First-principles data

At the DFT (r2SCAN) level, Ba1 Cu2 P4 in Fddd shows a shear modulus of 46 GPa and a Young's modulus of 116 GPa.

According to DFT (r2SCAN), Si1 Zr1 in I41/amd has a shear modulus of 96 GPa and a Young's modulus of 238 GPa.

According to DFT (r2SCAN), Al2Si2O7 in C2/m has a shear modulus of 76 GPa and a Young's modulus of 202 GPa.

At the DFT (r2SCAN) level, Al1 In1 O3 in R-3 shows a shear modulus of 98 GPa and a Young's modulus of 254 GPa.